Calculated properties

Crystal & Space group & System & Functional & Remark & Theoretical band gap [eV] & lab value \\
\hline
Li$_3$YAs$_2$ (lithium yttrium arsenide) & #164 & - & vdW-DF-cx & doubtful: the gap is so narrow that the bands may be crossed or inverted & 0.14 & - \\
Li$_2$HgGeS$_2$Se$_2$ & #42 & +2% biaxial strain in (001), no Poisson relaxation & GW (G₀W₀@HSE06) & - & 2.58 & - \\
intermetallic PuGa & #139 & uniaxially strained by +2.25% along [110] & rMS-RPBEl & - & 0.00 & - \\
Rb$_2$KAu$_3$Sb$_2$ (rubidium potassium gold antimonide) & #166 & - & hybrid DFT (HSE06) & - & 1.65 & - \\
C$_{16}$H$_{11}$N$_3$ & #2 & - & M08-SO & - & 4.81 & - \\
As$_2$O$_3$ & #160 & - & rVV10 & doubtful: it relaxed to a cell whose proportions differ from the given one's by over 8% & 2.46 & As2O3 (monoclinic, P21/c): band gap 4.0 eV \\
Na$_4$CdAs$_2$ (sodium cadmium arsenide) & #166 & +1.2% equibiaxial strain in (0001) & GW (G₀W₀@r²SCAN) & - & 1.42 & - \\
intermetallic CoCuAl$_2$ & #44 & - & DFT-PBEsol & - & 0.00 & - \\
SrTaNO2 & Ima2 & -1.5% biaxial strain in the (001) plane & hybrid DFT (HSE06) & - & 1.83 & unstrained SrTaNO2 (I4/mcm): band gap 2.1 eV \\
Hf$_3$B$_2$N & #164 & - & hybrid DFT (HSE06) & - & 0.00 & - \\
intermetallic Hf$_2$MnCo$_3$ & #194 & - & HISS & not the ground state & 0.00 & - \\
C$_6$FI$_2$N$_3$O$_6$ & #5 & 2 GPa & HISS & - & 3.04 & - \\
AuIn$_2$AsS$_2$ & #119 & in the AgIn$_2$AsS$_2$ lattice & mBEEF & - & 0.00 & - \\
Zn5HgS4Se2 & P3m1 & - & hybrid DFT (HSE06) & - & 1.85 & - \\
NaBaTiBiO6 & F-43m & -1% biaxial strain in the (001) plane & DFT (r2SCAN) & doubtful: two programs disagree under PBEsol & 1.26 & - \\
intermetallic AlCu$_5$ & #10 & - & HSE12s & - & 0.00 & - \\